Simulation summary

compound & space group & case & method & ε$_⊥$ (normal to the (0001) plane) [%] \\
\hline
GeSi$_3$O$_8$ & P3, trigonal & under biaxial strain of -1% in the (0001) plane & r²SCAN & 0.252 \\
InNbS$_4$ & P$\bar{6}$m2, hexagonal & under biaxial strain of +1.6% in the (0001) plane & PBE+D3(BJ) & -2.802 \\